First-principles data

Calculations on ordered GaSe<sub>0.75</sub>S<sub>1.25</sub> in P1, no. 1 (+2.4% biaxial strain parallel to (001), zero out-of-plane strain) with LDA yield an energy relative to the unstrained cell of 6.549 meV/atom and a mean in-plane stress, positive in tension of 1.894 GPa. Calculations on Ga<sub>2</sub>Se<sub>3</sub> in I4<sub>1</sub>md, no. 109 ((001) biaxial strain, ε = +2.4%) with PET-OMAD-S (machine-learned potential) yield an energy relative to the unstrained cell of 6.426 meV/atom and a mean in-plane stress, positive in tension of 1.497 GPa. Calculations on TiZn2Si in P4/mmm (-2% biaxial strain in the (001) plane) with MACE-MPA-0 (machine-learned potential) yield an energy relative to the unstrained cell of 8.909 meV/atom and a mean in-plane stress, positive in tension of -5.131 GPa. Calculations on In2ZrF6 in C2/m (+1% uniaxial strain along [100]) with PBEsol yield an energy relative to the unstrained cell of 0.151 meV/atom and a uniaxial stress, positive in tension of 0.237 GPa. Calculations on InAl<sub>2</sub>P<sub>3</sub> in I-4m2, no. 119 (+2% [001] uniaxial strain) with r²SCAN yield an energy relative to the unstrained cell of 2.233 meV/atom and a uniaxial stress, positive in tension of 1.675 GPa. With r²SCAN, we obtain for Rb<sub>2</sub>HOBr in P2<sub>1</sub>/m, no. 11 (+1% [001] uniaxial strain) an energy relative to the unstrained cell of 0.186 meV/atom and a uniaxial stress, positive in tension of 0.227 GPa. Calculations on ZrS2 in R-3m (+3% biaxial strain in the (0001) plane) with rev-vdW-DF2 yield an energy relative to the unstrained cell of 17.85 meV/atom and a mean in-plane stress, positive in tension of 4.053 GPa. With r²SCAN, we obtain for rocksaline MgMoN<sub>2</sub> (-4.5% biaxial strain parallel to (10-10), zero out-of-plane strain) an energy relative to the unstrained cell of 91.75 meV/atom and a mean in-plane stress, positive in tension of -37.18 GPa. Calculations on ordered Si<sub>0.25</sub>Ge<sub>0.75</sub> in R3m, no. 160 ((0001) biaxial strain, ε = -3%) with Tersoff (force field) yield an energy relative to the unstrained cell of 25.02 meV/atom and a mean in-plane stress, positive in tension of -6.334 GPa. With PBEsol, we obtain for BaSi<sub>2</sub> in P4<sub>3</sub>32, no. 212 ((111) biaxial strain, ε = -2%) an energy relative to the unstrained cell of 8.797 meV/atom and a mean in-plane stress, positive in tension of -2.914 GPa. With EAM (force field), we obtain for Cu<sub>2</sub>Al<sub>3</sub> in P-3m1, no. 164 (under +2.4% shear between [11-20] and [0001]) an energy relative to the unstrained cell of 2.565 meV/atom and a shear stress of 2.464 GPa. With MACE-MPA-0 (machine-learned potential), we obtain for CoPt2Al4 in R-3m (+1.2% biaxial strain in the (0001) plane) an energy relative to the unstrained cell of 3.958 meV/atom and a mean in-plane stress, positive in tension of 3.496 GPa. Calculations on AgAuAl<sub>2</sub>O<sub>4</sub> in P-6m2, no. 187 (+3% [0001] uniaxial strain, lateral dimensions fixed) with PBEsol yield an energy relative to the unstrained cell of 13.87 meV/atom and a uniaxial stress, positive in tension of 13.26 GPa. Calculations on ordered Sc<sub>0.75</sub>Al<sub>0.25</sub>N in Pm-3m, no. 221 ((001) biaxial strain, ε = +3%) with PBEsol yield an energy relative to the unstrained cell of 24.39 meV/atom and a mean in-plane stress, positive in tension of 11.71 GPa. Calculations on Mg<sub>2</sub>CuAlSe<sub>4</sub> in I-42m, no. 121 ((100) biaxial strain, ε = -1.5%) with SOGGA yield an energy relative to the unstrained cell of 1.900 meV/atom and a mean in-plane stress, positive in tension of -0.855 GPa. Calculations on MgAg<sub>2</sub>SnS<sub>4</sub> in P-42m, no. 111 ((001) biaxial strain, ε = -3%) with SOGGA yield an energy relative to the unstrained cell of 6.417 meV/atom and a mean in-plane stress, positive in tension of -1.498 GPa. Calculations on NbAs in I4<sub>1</sub>md, no. 109 ((110) biaxial strain, ε = +2%) with CHGNet 0.3.0 (machine-learned potential) yield an energy relative to the unstrained cell of 5.778 meV/atom and a mean in-plane stress, positive in tension of 2.444 GPa. Calculations on Sc<sub>2</sub>ZnSnO<sub>6</sub> in R3, no. 146 (+2% [0001] uniaxial strain, lateral dimensions fixed) with MACE-MPA-0 (machine-learned potential) yield an energy relative to the unstrained cell of 2.737 meV/atom and a uniaxial stress, positive in tension of 2.912 GPa. With PET-MAD-S 1.6 (machine-learned potential), we obtain for Ag<sub>4</sub>AuSn in C2, no. 5 (-1.2% [001] uniaxial strain) an energy relative to the unstrained cell of 0.725 meV/atom and a uniaxial stress, positive in tension of -1.025 GPa. With LDA, we obtain for KInO<sub>2</sub> in P6<sub>3</sub>/mmc, no. 194 ((11-20) biaxial strain, ε = +2%) an energy relative to the unstrained cell of 6.885 meV/atom and a mean in-plane stress, positive in tension of 3.852 GPa. Calculations on CdInAsS in R3m (-0.75% uniaxial strain along [0001]) with MACE-MPA-0 (machine-learned potential) yield an energy relative to the unstrained cell of 0.404 meV/atom and a uniaxial stress, positive in tension of -0.612 GPa. With PET-OMat-S (machine-learned potential), we obtain for high-pressure clinoenstatite (MgSiO3) in C2/c (-0.75% biaxial strain in the (001) plane) an energy relative to the unstrained cell of 0.704 meV/atom and a mean in-plane stress, positive in tension of -1.465 GPa. Calculations on Hg4ZnSe2Te3 in Imm2 (+4.5% shear strain between [001] and [010]) with PET-OMAD-S (machine-learned potential) yield an energy relative to the unstrained cell of 4.067 meV/atom and a shear stress of 0.940 GPa. Calculations on ordered In<sub>0.8</sub>Ga<sub>0.2</sub>P<sub>0.6</sub>Sb<sub>0.4</sub> in R3m, no. 160 (+1.6% biaxial strain parallel to (11-20), zero out-of-plane strain) with PET-OMAD-S (machine-learned potential) yield an energy relative to the unstrained cell of 5.381 meV/atom and a mean in-plane stress, positive in tension of 1.877 GPa.